First-principles data

compound & symmetry & functional & result \\
\hline
RuZnMg2O6 & No. 146 & r2SCAN & minimum Ru–O interatomic distance 1.88 angstrom; minimum Zn–O interatomic distance 1.96 angstrom; minimum Mg–O interatomic distance 2.00 angstrom \\
OsC3O3I2 & No. 12 & r2SCAN+rVV10 & effective electron mass in the b direction 2.0 m0; electron effective mass at 3° from the a axis 4.2 m0; electron effective mass at 3° from c* 11 m0 \\